Simulation summary

formula & space group & case & functional & mean atomic volume [Å³ per atom] \\
\hline
BSb & #136 & - & GGA-PBEsol & 18.8 \\
CrCo$_4$Ga$_3$ & #123 & under an applied pressure of 12 GPa & LDA & 10.5 \\